First-principles data

We ran revPBE on orthorhombic RuCoIr2Si8 [#65] (remark: doubtful: it includes the strain energy of another functional's geometry) and found that its alloy formation enthalpy from the Cmmm parent compounds RuCo3Si8 and RuIr3Si8 is 7.321 meV/atom.